PBEsol on rescaled r2SCAN geometries run on TaN (tantalum(III) nitride) [Fm3̄m, cubic], isolated 0.66 nm thick (100) slab, 3-atomic-layer-thick film (remark: not checked against measurements) finished: excess energy with respect to bulk at 0 K = 0.313 eV/atom, energy relative to bulk, normalised to the nominal surface area (T = 0 K) = 1.57 J m⁻²